optB86b-vdW predicts that PtSi2 [Fm-3m] has a density of states within about 0.2 eV of the Fermi level of 0.307 states/eV per atom.
rVV10 gives Hf3Se4Te2 [P3m1] a density of states within about 0.2 eV of the Fermi level of 0.208 states/eV per atom, a shear modulus (Hill average) of 20.60 GPa, a Young's modulus (Hill average) of 50.95 GPa, an elastic constant C11 of 90.81 GPa, an elastic constant C12 of 18.43 GPa and an elastic constant C13 of 12.44 GPa.
WC gives In3TiRh4 [P4/mmm] a density of states within about 0.2 eV of the Fermi level of 0.476 states/eV per atom.
HSE06 hybrid DFT gives La3P2O [Immm] a density of states within about 0.2 eV of the Fermi level of 0.238 states/eV per atom, a shear modulus (Hill average) of 48.93 GPa, a Young's modulus (Hill average) of 123.5 GPa, a Poisson's ratio (Hill average) of 0.262, a longitudinal speed of sound in a polycrystal of 5.142 km/s and a transverse speed of sound in a polycrystal of 2.921 km/s.
DFT-LDA predicts that VHfGe2 [Imm2] has a density of states within about 0.2 eV of the Fermi level of 0.898 states/eV per atom and a mean Fermi velocity of 2.328 10⁵ m/s.
optB86b-vdW predicts that Pt4Ta3 [I4/mmm] has a density of states within about 0.2 eV of the Fermi level of 0.485 states/eV per atom.
r2SCAN+D3(BJ) gives Ca2LaP2 [R-3m] a density of states within about 0.2 eV of the Fermi level of 0.269 states/eV per atom.
DFT (PBEsol) predicts that CaIrPtO6 [P312] has a density of states within about 0.2 eV of the Fermi level of 0.270 states/eV per atom, a spin polarisation near the Fermi level of -7.11 % and a largest spin moment on one atom of 1.031 μB.